First-principles data

compound & symmetry & method & remark & formation energy [eV/atom] \\
\hline
ordered Nb$_{0.4}$Ta$_{0.6}$C & C2/m, no. 12 & r2SCAN & - & -0.72 \\
BiSbSe$_2$Te & R3m, no. 160 & PBE+D3(BJ) & - & -0.28 \\
Rb5Sr2Bi3 & I4/mmm & r²SCAN+rVV10 & doubtful: it includes the strain energy of another functional's geometry & -0.68 \\
ZrGeSi2O8 & Pm & PBEsol & - & -2.57 \\